Compound; Case; Functional; Remark; 0 K thermochemical threshold energy [eV]
gas-phase dissociative ionization e⁻ + Ir(chd) → Ir + chd⁺ + 2 e⁻; chd: 1,3-cyclohexadiene; CCSD(T)//ωB97X-D3(BJ); "not checked against measurements; some of this molecule's thresholds have a large triples correction; includes a large, rough spin-orbit shift"; 10.69
dissociative electron attachment to gas-phase CF2=CH forming C2HF⁻ + F; parent molecule: 2,2-difluorovinyl radical; CCSD(T)//ωB97X-D3(BJ); not checked against measurements; 2.88
gas-phase dissociative electron attachment e⁻ + B(OMe)3 → B(OMe)2 + OCH3⁻; -; PBE0-D3(BJ)//ωB97X-D3(BJ); not checked against measurements; 4.11
gas-phase dissociative electron attachment e⁻ + isoprene → CH2CHC(CH2)2⁻ + H; parent molecule: 2-methyl-1,3-butadiene; B2GP-PLYP-D3(BJ)//ωB97X-D3(BJ); not checked against measurements; 3.12
reaction MoF2Cl3(g) + e⁻ → MoFCl3⁺(g) + F(g) + 2e⁻; -; PBE0-D3(BJ)//ωB97X-D3(BJ); not checked against measurements; 12.38
gas-phase EI fragmentation pathway SeF2 + e⁻ → SeF + F⁺ + 2e⁻; -; B2GP-PLYP-D3(BJ)//ωB97X-D3(BJ); not checked against measurements; 20.84
gas-phase dissociative ionization e⁻ + Me2C=CH2 → CH3CCH2⁺ + CH3 + 2 e⁻; parent molecule: isobutene; PBE0-D3(BJ)//ωB97X-D3(BJ); -; 11.62
gas-phase dissociative ionization e⁻ + Zr(NMe2)(OH)2 → Zr(NMe2)(OH) + OH⁺ + 2 e⁻; -; CCSD(T)//ωB97X-D3(BJ); "not checked against measurements; a ground state's spin is unsure"; 18.68